With DD-PBE0 on r2SCAN+rVV10 geometries, we obtain for perovskite SrTiO3 with 1 Hf for Ti in 4 formula units ((001) film at +1% biaxial strain, space group P1) (remark: not checked against measurements; for one orientation of the dopants) a theoretical band gap Eg of 4.17 eV.
With PBEsol, we obtain for zinc-blende-type Al0.67Sc0.33N alloyed with Lu at a cation fraction of 16.7% (stress-free, one quasi-random Al24Sc16Lu8N48 cell) (remark: the same calculation in HSE06 missed its lab check) a theoretical band gap Eg (counting any defect levels) of 2.46 eV.
With r2SCAN+rVV10, we obtain for w-SiC with a 180° domain wall on (10-10) (the zigzag inversion boundary IDB*, at +4% biaxial strain across the polar axis) (remark: not checked against measurements; small changes of the gap are unreliable) a theoretical band gap Eg (of a single domain, on the supercell's k-mesh) of 2.57 eV, a theoretical band gap Eg (with the walls, on the supercell's k-mesh) of 2.45 eV, an upward shift of the valence band top from its single-domain position of 0.09 eV and a conduction-band edge shift relative to a single domain of -0.03 eV.
With HSE06 on r2SCAN+rVV10 geometries, we obtain for m-phase HfO2 (P21/c), Si dopant at 3.12% of cation sites, non-charge-compensated O vacancies at 1.56% of O sites (stress-free, one quasi-random Hf31SiO63 cell) (remark: not checked against measurements) a theoretical band gap Eg (counting any defect levels) of 3.08 eV.
With r2SCAN, we obtain for hexagonal wurtzite Al0.75Sc0.25N having Be on 18.8% of its cation sites and compensating vacancies on 6.25% of its N sites (stress-free, one quasi-random Al27Sc12Be9N45 cell) (remark: the same calculation in HSE06 missed its lab check) a theoretical band gap Eg (counting any defect levels) of 2.44 eV.
With HSE06 on r2SCAN+rVV10 geometries, we obtain for GaN, layered hexagonal, buckling suppressed by constraint, Gd dopant on 4.17% of cation sites (stress-free, one quasi-random Ga46Gd2N48 cell) (remark: this method missed its lab check; 4f levels left out) a theoretical band gap Eg (counting any defect levels) of 2.61 eV.
With HSE06 on r2SCAN+rVV10 geometries, we obtain for monoclinic (P21/c) Hf0.5Zr0.5O2 where La and Ge occupy 6.25% and 3.12% of the cation sites and compensating vacancies occupy 1.56% of the O sites (stress-free, one quasi-random Zr15Hf14La2GeO63 cell) (remark: not checked against measurements) a theoretical band gap Eg (counting any defect levels) of 4.96 eV.
Calculations on B-substituted Pbca HfO2 (antipolar orthorhombic), B/(all cations) = 6.25%, compensating O vacancy site fraction = 1.56% (stress-free, one quasi-random Hf30B2O63 cell) with HSE06 on r2SCAN+rVV10 geometries (remark: not checked against measurements) yield a theoretical band gap Eg (counting any defect levels) of 5.48 eV.